Simulation summary

With DFT-PBEsol, we obtain for C15 Al2Yb a rise of pressure for each kelvin at fixed volume and 300 K by PBEsol of 2.98 MPa/K.
Calculations on BaO3Th (Pm-3m, #221) with DFT-HSE06 yield a formation energy of -3.35 eV/atom.